Within DFT-PBEsol, tetragonal CdAs2 (#98) (under 1.5 GPa pressure) (remark: without LO-TO splitting) is found to have a highest phonon wavenumber at q = 0 (without LO–TO splitting) of 258 1/cm. Be3Cd2Zn2S7 (R3m) was studied in hybrid DFT (HSE06), where its theoretical lowest direct band-gap energy E_dir equals 2.838 eV. Cd2Mg2SSe3 (P3m1) was studied in MACE-MPA-0 (machine-learned potential), where its C44 equals 13.80 GPa, its VRH Poisson's ratio equals 0.341, its longitudinal sound speed in the polycrystalline material equals 3.977 km/s, its isotropic aggregate VS equals 1.952 km/s and its Debye temperature from elastic constants equals 215.6 K. Ag2ZnSnS4 (I-42m) was studied in PBEsol+D3(BJ), where its theoretical lowest direct band-gap energy E_dir equals 0.224 eV. orthorhombic InO (#71) was studied in DFT (r2SCAN), where its mean atomic volume equals 18.3 Å^3/atom. monoclinic Zn3HgSe2STe (#6) was studied in Stillinger-Weber (force field), where its isotropic aggregate VS equals 2.219 km/s and its Debye temperature from elastic constants equals 254.1 K. Within AM05, tetragonal Mg2CuAlSe4 (#121) (+1.5% isotropic strain within the (100) plane) is found to have an energy difference ΔE with respect to the unstrained lattice of 1.858 meV per atom and a mean in-plane stress σ∥ (positive = tensile) of 0.837 GPa. trigonal CdZn3S3Te (#156) was studied in DD-r2SCANH, where its theoretical lowest direct band-gap energy E_dir equals 1.572 eV.